- an O vacancy with added SH near the interface of amorphous SiO2 on amorphous InGaZnO4, 0.8 Å into the amorphous InGaZnO4 from interface 1: r2SCAN (remark: one site in one model; a metastable level in HSE06; the glass itself may hold the carrier; the passivant doesn't stay bonded at the defect; includes a wider rearrangement of the stack; the same calculation in HSE06 missed its lab check) E_t − E_v (+2/+1), a-InGaZnO4 0.34 eV
- O-site C with added F close to the a-Al2O3/a-InGaZnO4 interface, a-InGaZnO4 side of interface 1, d = 1.2 Å: HSE06 (remark: one site in one model; one charge is only metastable; the glass itself may hold the carrier; a nearby site is lower; a lower state of another sort isn't counted; includes a wider rearrangement of the stack; its depth differs with its charge; this method missed its lab check) E_t − E_v (+3/-1), a-InGaZnO4 3.16 eV